We ran HSE06+D3 on TiP2O6F2 in P-3m1 ((0001) plane strained biaxially by -0.75%) (remark: without LO-TO splitting) and found that its maximum zone-center phonon frequency (no LO-TO splitting) is 1201 cm-1.

When MgAl4 in I4/m is calculated with DFT-r2SCAN, the calculated bandgap is 0.00 eV.